{"compound": "m-HfO2", "system": "C–Sn complex (C_O–Sn_Hf)", "method": "HSE", "remark": "some electrons of C_O–Sn_Hf(-4) may be the host's own", "M_tot (q = -4) [μB]": 0}